Calculated properties

(100) germanium with a 2×1 dimer reconstruction and every dimer atom singly F-terminated, etch step (*Ge)GeF3 + H2O(g) → *GeH + GeF3(OH)(g) (H2O breaking the last Ge-Ge back bond; once the site has reacted with 2 F2), 1.28 nm² slab model
functional: r2SCAN+rVV10
remark: may include the relief of strain in an etched pit; other bonds change too
change in zero-point energy from isolated reactants to isolated products: -0.04 eV

β-Si3N4(0001) with 6.0 NH2 and 6.0 NH per nm², etch step (*N)2(*NH)Si(NH2) + HF(g) → (*N)(*NH)SiF(NH2) + *NH (HF breaking the Si-N back bond (to *N), with a neighbouring group of the surface as the proton's relay), 1.50 nm² cell
functional: r2SCAN+rVV10
reaction ZPE change, ΔZPE_rxn (product minus separated reactants): 0.10 eV

pristine GaAs(110), etch step *AsH2 + *AsH → *As + AsH3(g) (AsH3 forming from AsH2 and a neighbouring AsH; once the site has reacted with 3 HBr), 1.35 nm² slab model
functional: r2SCAN+rVV10
remark: the initial surface may have a lower form; the product's form varies between like surfaces
zero-point contribution to the reaction energy, to separated products: -0.04 eV

a-SiOCN (11 at.% H, Si<sub>40</sub>O<sub>40</sub>N<sub>18</sub>C<sub>10</sub>H<sub>14</sub> supercell), reaction Si-N + HBr → Si-Br + H-N of one molecule with one Si-N bond, cleavage of one 1.69 Å bond selected for a low-lying TS, attacked Si coordinated to 2 O and 2 N, departing N to 1 H and 2 Si at 117° and 135° relative to the cleaved bond
functional: r2SCAN+rVV10
remark: the glass is a bond-switching model; the attacked bond doesn't fully break
zero-point energy correction to the reaction energy (relative to the free gas and the empty glass): 0.20 eV

bare Cu2O(111), reaction Si2Cl6 → SiCl3* + SiCl3* (dissociative adsorption; SiCl3 = trichlorosilyl), lateral cell size 1.24 nm²
functional: r2SCAN+rVV10
remark: other bonds change too
ZPE(product) − ZPE(separated reactants): 0.01 eV

amorphous phase of InGaZnO<sub>4</sub>, reaction Ga-O + HCl → Ga-Cl + H-O of one molecule with one Ga-O bond, representative Ga–O bond of 1.92 Å, attacked Ga 5-coordinated by O, leaving O bonded to 1 Ga, 2 Zn and 1 In at 102°, 105° and 109° to the bond
functional: r2SCAN+rVV10
remark: a learned potential made the glass; other bonds change too; the molecule falls apart with no barrier; the attacked bond doesn't fully break; includes a lasting rearrangement of the glass
zero-point energy correction to the reaction energy (relative to the free gas and the empty glass): 0.18 eV

hydroxylated m-HfO<sub>2</sub>(-111) with 2.3 terminal and 2.3 bridging OH groups per nm², reaction O-H* + VCl4 → O-VCl3* + HCl (first ligand exchange), lateral cell area of 1.31 nm²
functional: r2SCAN+rVV10
remark: other bonds change too
zero-point correction to ΔE<sub>rxn</sub>, from the separated reactants to the separated products: -0.11 eV

hydroxylated α-Al2O3(0001), with 15.3 bridging OH per nm², reaction O-H* + Ta(NtBu)(NMe2)3 → O-Ta(NtBu)(NMe2)2* + HNMe2 (first ligand exchange), 1.37 nm² cell
functional: r2SCAN+rVV10
remark: other bonds change too
zero-point vibrational energy (ZPVE) correction to the energy of reaction, from separated reactants to separated products: 0.00 eV

amorphous phase of In<sub>2</sub>O<sub>3</sub>, reaction In-O + HCl → In-Cl + H-O of one molecule with one In-O bond, one In–O bond (2.33 Å, chosen for a low saddle-point energy), In under attack 6-fold coordinated by O, leaving O 4-fold by In at 105°, 120° and 134° to the bond
functional: r2SCAN+rVV10
remark: a learned potential made the glass; other bonds change too; the molecule falls apart with no barrier; includes a lasting rearrangement of the glass
zero-point energy correction to the reaction energy (relative to the free gas and the empty glass): 0.18 eV

(110)-oriented NiF<sub>2</sub> surface, ligand transfer F* + AlCl(CH3)2 → Cl* + AlF(CH3)2, which hands Cl to a top Ni atom (originally bonded to 5 F), A = 1.20 nm² per surface cell
functional: r2SCAN+rVV10
remark: the ligand ends on another atom
change in zero-point energy from the separated reactants to the separated products: 0.00 eV

hydrogenated amorphous Si network (H<sub>12</sub>Si<sub>108</sub>) in which 10% of the atoms are H, reaction Si-Si + HCl → Si-Cl + H-Si of one molecule with one Si-Si bond, representative 2.29 Å Si–Si bond, attacked Si with 1 H + 3 Si neighbours, leaving Si with 4 Si at 103°, 113°, 123° to the bond
functional: r2SCAN+rVV10
remark: a learned potential made the glass; other bonds change too; some cells of the glass have a lower form; the attacked bond doesn't fully break
zero-point energy correction to the reaction energy (relative to the free gas and the empty glass): 0.04 eV

clean cation-polar (A) InP(111)-2×2 surface, reaction GaCl3(g) → GaCl2* + Cl* (dissociative adsorption; GaCl2 goes to the P atom and Cl to the In atom) at two bonded surface atoms (bare In and bare P), lateral cell area of 1.80 nm²
functional: r2SCAN+rVV10
remark: other bonds change too
difference in zero-point energy between the product and the separated reactants (product minus reactants): 0.02 eV

low-cristobalite SiO<sub>2</sub>(101) carrying 4.9 single (Q³) SiOH groups per 100 Å², reaction O-SiH2(NEt2)* + OH → O-SiH2(NEtCHMe)* + H2O (hydrogen abstraction by a radical; following O-H* + SiH2(NEt2)2 → O-SiH2(NEt2)* + HNEt2; the grafted Si is bonded to one O of the surface), lateral cell size 1.63 nm²
functional: r2SCAN+rVV10
zero-point vibrational energy (ZPVE) correction to the energy of reaction, from separated reactants to separated products: -0.04 eV

amorphous phase of TeO<sub>2</sub>, reaction Te-O + HF → Te-F + H-O of one molecule with one Te-O bond, at a typical Te–O–Te linkage of 131°, breaking bond 1.91 Å, target Te bonded to 3 O, leaving O to 2 Te
functional: r2SCAN+rVV10
remark: a learned potential made the glass; the molecule splits at another bond first; the attacked bond doesn't fully break
zero-point energy correction to the reaction energy (relative to the free gas and the empty glass): 0.09 eV

bare GaP(110), etch step *GaF + HF(g) → *GaF-F + H (on 1 P) (HF splitting its H-F bond; once the site has reacted with 1 HF), 1.25 nm² cell
functional: r2SCAN+rVV10
remark: other bonds change too; the product isn't quite the equation's
reaction ZPE change, ΔZPE_rxn (product minus separated reactants): 0.02 eV

amorphous phase of Zn<sub>2</sub>SiO<sub>4</sub>, reaction Si-O + CH3OH → Si-OCH3 + H-O of one molecule with one Si-O bond, at one 1.66 Å bond picked for a low transition state and for a low product, with the attacked Si bonded to 4 O, and the leaving O to 1 Si and 2 Zn at angles of 125° and 130° to the bond
functional: r2SCAN+rVV10
remark: a learned potential made the glass; other bonds change too; includes a settling of the glass itself
zero-point energy correction to the reaction energy (relative to the free gas and the empty glass): 0.09 eV

β-Ga<sub>2</sub>O<sub>3</sub> (010), clean surface, ligand transfer O* + NbCl5 → O-NbCl4* + Cl*, which hands Cl to a top Ga atom (originally bonded to 3 O), A = 1.37 nm² per surface cell
functional: r2SCAN+rVV10
remark: includes a rearrangement of the surface; the surface is metastable, as it has a lower form
reaction ZPE change, ΔZPE_rxn (product minus separated reactants): 0.04 eV

otherwise H-covered InN(0001)-2×2 with N adatoms, reaction Cl* + H* → HCl(g) (recombinative desorption) at an adatom and the nearest rest atom (N-H and In-Cl), 1.30 nm² cell
functional: r2SCAN+rVV10
remark: a structure isn't fully relaxed
ZPE(separated products) − ZPE(initial state): -0.15 eV

H-covered Ge(001)-2×1, reaction Ge2H6(g) + H* → GeH3* + GeH4(g) (exchange with a surface group; the molecule's Ge atom gives one of its own H atoms to the leaving group, and takes the surface's) at a surface Sn atom next to Ge, 2.56 nm² cell
functional: r2SCAN+rVV10
remark: the path's product lies well above the lowest
zero-point correction to ΔE<sub>rxn</sub>, from the separated reactants to the separated products: -0.07 eV

5-coordinated surface site of ScF<sub>3</sub> (100), ligand transfer F* + AlCl(CH3)2 → Cl* + AlF(CH3)2, which hands Cl to a top Sc atom (originally bonded to 5 F; already with 1 Cl in place of as many F), A = 1.62 nm² per surface cell
functional: r2SCAN+rVV10
remark: other bonds change too
change in zero-point energy from the separated reactants to the separated products: 0.01 eV

amorphous phase of Zr<sub>2</sub>Al<sub>2</sub>O<sub>7</sub>, reaction Al-O + H2 → Al-H + H-O of one molecule with one Al-O bond, one representative 2.08 Å bond forming angles of 91°, 94° and 109° at O, with 5 O ligands on the attacked Al and 2 Al and 2 Zr on the leaving O
functional: r2SCAN+rVV10
remark: a learned potential made the glass; other bonds change too
zero-point energy correction to the reaction energy (relative to the free gas and the empty glass): 0.28 eV

amorphous phase of Al<sub>3</sub>O<sub>3</sub>N, reaction Al-N + HCl → Al-Cl + H-N of one molecule with one Al-N bond, reaction at Al having 3 Al–O and 2 Al–N bonds, cleaving a representative 1.97 Å bond to N that is 4-fold coordinated by Al at 88°, 98° and 124° to the cleaved bond
functional: r2SCAN+rVV10
remark: a learned potential made the glass; other bonds change too; the molecule falls apart with no barrier
zero-point energy correction to the reaction energy (relative to the free gas and the empty glass): 0.18 eV

Si(100)-(2×1) surface with every surface dimer terminated by one F per atom, etch step (*Ge)(*Si)SiF2 + F(g) → (*Ge)SiF3 + *Si• (F• breaking the Si-Si back bond; once the site has reacted with 1 F2; Ge in place of one of the site's Si neighbours), A = 1.18 nm² per surface cell
functional: r2SCAN+rVV10
remark: the path was followed in a higher electronic state
reaction ZPE change, ΔZPE_rxn (product minus separated reactants): 0.06 eV

CuCl2(001), ligand transfer Cl* + Sn(acac)2 → acac* + SnCl(acac), which hands acac to a top Cu atom (originally bonded to 4 Cl), 1.67 nm² cell
functional: r2SCAN+rVV10
remark: a lower magnetic state may exist; its electronic state is in doubt; the product has a lower form
change in zero-point energy from the separated reactants to the separated products: -0.05 eV